Computed values

optB88-vdW gives the (1 0 0) facet of Ag8Sn3 (C2/m) (thickness t = 4.5 Å) (remark: doubtful: it includes the strain energy of another functional's geometry) a surface energy per unit area of 0.83 J/m^2. r2SCAN+SOC gives the (1 1 0) facet of La2AsTe (P4/mmm) (thickness t = 12.5 Å) a surface energy per unit area of 0.48 J/m^2. DFT-r2SCAN gives the (100) surface of YRhAu2 (I-4m2) (6.2 Å film) a surface energy per unit area of 1.45 J/m^2. DFT-r2SCAN gives the (100) surface of Mo2Rh2Pt5 (C2/m) (8.2 Å film) a surface energy per unit area of 2.28 J/m^2. rigid-ion Morse (force field) gives the (0 1 0) facet of Zr2TiGeO8 (Cmmm) (thickness t = 10.0 Å) a surface energy per unit area of 2.13 J/m^2. HISS predicts that the (1 0 0) facet of ScZrAl (I4mm) (thickness t = 11.0 Å) (remark: doubtful: it includes the strain energy of another functional's geometry) has a surface energy per unit area of 1.85 J/m^2. DFT (LDA) gives the (100) surface of VNi2Ga (I4/mmm) (5.9 Å film) (remark: doubtful: it includes the strain energy of another functional's geometry) a surface energy per unit area of 2.31 J/m^2. DFT-HSE06 predicts that the (0 1 0) facet of alpha-OsP4 (P21/c) (thickness t = 4.7 Å) has a surface energy per unit area of 1.66 J/m^2. HSEsol gives the (11-20) facet of SrGeF6 (R-3m) (thickness t = 10.7 Å) (remark: doubtful: it includes the strain energy of another functional's geometry) a surface energy per unit area of 0.23 J/m^2. DFT-HSE06 gives the (1 0 0) facet of Pb4SnSSe4 (I4/m) (thickness t = 9.5 Å) a surface energy per unit area of 0.24 J/m^2. PET-OMat-S (machine-learned potential) gives the (1 0 0) facet of Hf2Au3 (P4/nmm) (thickness t = 3.5 Å) a surface energy per unit area of 1.50 J/m^2. DFT-r2SCAN predicts that the (0 1 0) facet of ScAlGe (Cmcm) (thickness t = 9.8 Å) has a surface energy per unit area of 1.36 J/m^2. MACE-MPA-0 (machine-learned potential) gives the (010) surface of Ti4Ni2P3 (Amm2) (10.7 Å film) a surface energy per unit area of 1.97 J/m^2. SevenNet-0 (machine-learned potential) predicts that the (11-20) facet of SrZnOTe (P63mc) (thickness t = 8.3 Å) has a surface energy per unit area of 0.35 J/m^2. DFT-HSE06 predicts that the (1 1 0) facet of ScHfAu4 (P4/mmm) (thickness t = 5.0 Å) (remark: doubtful: it includes the strain energy of another functional's geometry) has a surface energy per unit area of 1.23 J/m^2. DFT-HSE06 predicts that the (11-20) facet of Hf2InC (R3m) (thickness t = 6.6 Å) (remark: doubtful: it includes the strain energy of another functional's geometry) has a surface energy per unit area of 2.29 J/m^2. rev-vdW-DF2 gives the (110) surface of VRuCoGa (P4mm) (8.4 Å film) (remark: doubtful: it includes the strain energy of another functional's geometry) a surface energy per unit area of 1.91 J/m^2. DFT-HSE06 predicts that the (1 1 0) facet of MoCo3Al2 (P4/mmm) (thickness t = 5.8 Å) (remark: doubtful: it includes the strain energy of another functional's geometry) has a surface energy per unit area of 2.87 J/m^2. DFT-r2SCAN predicts that the (1 0 1) facet of AgCu9 (P4/mmm) (thickness t = 10.2 Å) has a surface energy per unit area of 1.64 J/m^2. DFT-HSE06 predicts that the (1 0 0) facet of Cd2HgSSe2 (Cmc21) (thickness t = 12.8 Å) has a surface energy per unit area of 0.27 J/m^2. SOGGA predicts that the (0 1 0) facet of W4Ni3 (Cm) (thickness t = 5.3 Å) (remark: doubtful: it includes the strain energy of another functional's geometry) has a surface energy per unit area of 2.96 J/m^2. r2SCAN+rVV10 gives the (10-10) facet of Sr2CdO3 (P-3m1) (thickness t = 9.2 Å) a surface energy per unit area of 1.56 J/m^2. DFT-HSE06 predicts that the (1 0 1) facet of YHf4Co5 (P4/mmm) (thickness t = 9.2 Å) (remark: doubtful: it includes the strain energy of another functional's geometry) has a surface energy per unit area of 2.36 J/m^2. rev-vdW-DF2 predicts that the (1 1 0) facet of RhPt (I41/amd) (thickness t = 9.5 Å) (remark: doubtful: it includes the strain energy of another functional's geometry) has a surface energy per unit area of 2.59 J/m^2. WC gives the (010) surface of MgPb4Se5 (C2/m) (8.4 Å film) (remark: doubtful: it includes the strain energy of another functional's geometry) a surface energy per unit area of 0.45 J/m^2. PET-MAD-S 1.6 (machine-learned potential) predicts that the (100) surface of BeAg2SnTe4 (I-42m) (9.1 Å film) has a surface energy per unit area of 0.54 J/m^2. DFT-PBEsol predicts that the (1 0 0) facet of BaAg2SiSe2Te2 (C2) (thickness t = 7.3 Å) has a surface energy per unit area of 0.22 J/m^2. SevenNet-l3i5 (machine-learned potential) gives the (100) surface of LaAuZn2In (I-4m2) (8.7 Å film) a surface energy per unit area of 0.60 J/m^2. DFT-r2SCAN predicts that the (1 1 0) facet of VMo3 (Fm-3m) (thickness t = 4.4 Å) has a surface energy per unit area of 3.01 J/m^2. DFT-PBEsol gives the (100) surface of Y8IrZn2 (C2/m) (8.4 Å film) a surface energy per unit area of 1.26 J/m^2. DFT-HSE06 predicts that the (10-11) facet of Ni2AuIn4 (R-3m) (thickness t = 10.7 Å) (remark: doubtful: it includes the strain energy of another functional's geometry) has a surface energy per unit area of 0.81 J/m^2. DFT-r2SCAN gives the (11-20) facet of HfTa3C2As2 (P3m1) (thickness t = 8.3 Å) a surface energy per unit area of 2.44 J/m^2.